compound	space group	case	method	density of electronic states g(E) within roughly 0.4 eV on either side of the Fermi level [states/eV per atom]
VW2Si6	C222	neutral V vacancy, 36-atom cell	DFT (PBEsol)	0.301